First-principles data

| crystal | symmetry | case | theory | vacuum work function [eV] |
|---|---|---|---|---|
| Sc5Sb4Te(001) surface | I4/m, #87 | 5.8 Å film | PBEsol | 4.07 |
| Sc6Au5Ga(010) surface | Cmmm, #65 | 7.1 Å film | r2SCAN | 3.73 |
| ZrMoSi(001) surface | Pnma, #62 | 8.2 Å film | PBEsol | 4.18 |
| YMnC2(11-20) surface | P6_3/mmc, #194 | 6.7 Å film | PBEsol | 3.10 |
| Mn2Ga2Si | - | (0001) film, about 10 Å thick (on the ordered crystal's own axes), with In for the outermost Ga | vdW-DF-cx | 4.50 |
| Ti2VMo2(0001) surface | R-3m, #166 | 4.5 Å film | r²SCAN+SOC | 3.55 |
| ScSi | Pnma | (001) surface, 7.9 Å film | PBEsol | 3.89 |
| Y3GaSe2(010) surface | Immm, #71 | 11.5 Å film | HSEsol | 3.48 |
| Pt4NiAu(101) surface | P4/mmm, #123 | 10.7 Å film | r2SCAN | 5.09 |
| SrMg2Y(110) surface | P4/mmm, #123 | 11.1 Å film | TASK | 2.99 |
| MgYRh(10-10) surface | P-62m, #189 | 12.5 Å film | optB88-vdW | 3.17 |
| scheelite-type KRuO4(001) surface | - | 12.6 Å film | PBEsol | 4.94 |
| CaZnGa3 | I4mm | (100) surface, 4.1 Å film | HSE06 | 4.05 |
| K2NiF4-type Sr2RuO4(100) surface | - | 9.6 Å film | r2SCAN | 3.22 |
| Mg4In3 | Immm | (110) surface, 7.8 Å film | r2SCAN | 3.90 |
| Fe6Co(001) surface | I4/mmm, #139 | 9.8 Å film | PBEsol+SOC | 4.00 |
| MgSc2B6(10-10) surface | P6/mmm, #191 | 9.3 Å film | HSEsol | 3.92 |
| CaPtAl(100) surface | P4/nmm, #129 | 4.2 Å film | PBEsol | 2.76 |
| Ta2TiSiC4(11-20) surface | P3m1, #156 | 8.2 Å film | r2SCAN | 3.92 |
| Ti2Ta2C3 | C2/m | (001) surface, 10.4 Å film | r2SCAN | 3.24 |
| Au3Ag2In2 | C2/m | (001) surface, 13.2 Å film | PBEsol | 4.12 |
| Mg5AgIn4(110) surface | P4/mmm, #123 | 9.2 Å film | r2SCAN | 3.99 |
| ordered Hf0.5Ti0.5TaSe4 | Cm, #8 | 2D sheet, 2 layers | rVV10 | 5.14 |
| NbRu2Fe(110) surface | P4/mmm, #123 | 11.0 Å film | HSE06 | 4.64 |